{"compound": "bare Ir(100) following hydrogen adsorption, 20.4 × 10¹⁴ cm⁻² H added", "system": "1.18 nm^2 surface supercell", "method": "r2SCAN+rVV10", "remark": "from a provisional projection", "mean H-Ir ICOHP for added hydrogen bonded to 2 Ir [eV]": -2.20, "mean H-Ir bond order (ICOBI) for added H bonded to 2 Ir": 0.31}